Computed values

r²SCAN gives TlNbS3 (space group Cmc21) a density of 5.16 g/cm³ and a cohesive energy of 4.33 eV/atom.
HSE gives La2PdPtBi2 (space group P3m1) a net magnetic moment of 0.00 μB/atom.
r²SCAN gives Er2AlSi2 (space group Immm) (remark: 4f moments left out) a net magnetic moment of 0.00 μB/atom.
r²SCAN predicts that CaRh6As4 (space group P-6m2) has a formation energy of -0.71 eV/atom.
r²SCAN gives Li3AsF6 (space group C2/m) a volume of 11.5 Å³/atom.
a study of an altermagnet's splitting in HSE06 (with r2SCAN's k-mesh correction) predicts that NaCuFe2S4 (space group Cm) (remark: from a coarse k-mesh) has a mean altermagnetic splitting in HSE06 of 0.100 eV.
r²SCAN predicts that MoCrP (space group Pnma) has a shear modulus of 95 GPa and a Young's modulus of 246 GPa.
GGA-PBE gives EuMgS2 (space group R-3m) a largest atomic moment of 6.75 μB, a magnetisation of 0.94 T, a size of the spin polarisation at Fermi level of 100 % and a lead of parallel spins over the best other order of 4 meV per magnetic atom.